Simulation summary

| compound | symmetry | case | theory | remark | result |
|---|---|---|---|---|---|
| Al5Ni(100) slab | Cmmm | film thickness 5.9 Å | revPBE | doubtful: it includes the strain energy of another functional's geometry | surface energy 1.12 J m-2 |
| MoWTaP3 | P3m1 | sulfur substituting for phosphorus (next to 3 Ta and 3 W), substituted fraction x = 1/12 | r²SCAN+D3(BJ)+SOC | - | electronic density of states near the Fermi level (within about 0.4 eV) 0.418 states/eV per atom |
| rhombohedral graphite (C) | R-3m | substitutional boron, substituted fraction x = 1/32 | rev-vdW-DF2 | - | unit cell dimension a 2.478 Å; unit-cell parameter c 9.899 Å; ⟨dNN⟩ (dopant site, 3-fold coordination) 1.491 Å; relative variation of the volume per atom 0.798 % |
| Hf3S4Se2 | - | neutral sulfur antisite on the selenium site (site 1 of 2) in a sheet, 27-atom supercell, referenced to the pure elements | PBEsol | doubtful: it includes the strain energy of another functional's geometry | formation enthalpy -0.50 eV |
| CoYO3(11-20) slab | R-3c | film thickness 7.9 Å | LDA | - | EA 5.39 eV |
| AlBNP(11-20) slab | P3m1 | film thickness 7.9 Å | PBE | - | theoretical E_gap 1.71 eV |
| Ga2In4PAs5 | P3m1 | sulfur substituting for arsenic (site 2 of 5), substituted fraction x = 1/15 | PBE | doubtful: it includes the strain energy of another functional's geometry | energy of substitution -0.32 eV |
| B31 NiSi(100) slab | - | film thickness 7.8 Å | PBE | - | mean nearest-neighbour distance 2.285 Å; slab thickness d between the centres of the outermost atoms 6.833 Å; shortest interatomic distance d_min 2.248 Å |